DFT results

| Compound | Symmetry | Functional | Remark | Result |
|---|---|---|---|---|
| hexagonal triberyllium dinitride | - | HSE06 hybrid DFT | - | lowest optical phonon at the zone centre (negative if imaginary) 249.0 cm⁻¹ |
| LiInO<sub>2</sub> (lithium indate) | R3m, rhombohedral | r2SCAN meta-GGA | doubtful | hole mass (harmonic mean over directions) 1.152 m_e |
| AlAuZn<sub>2</sub> | I-4m2, tetragonal | PET-OMat-S (machine-learned potential) | - | energy of formation -0.13 eV per atom |
| BrIOSr<sub>2</sub> | C2/m, monoclinic | r2SCAN meta-GGA | - | lowest optical phonon at the zone centre (negative if imaginary) 35.95 cm⁻¹; mean electronic relative permittivity 3.077; long-wavelength refractive index (mean over directions) 1.754 |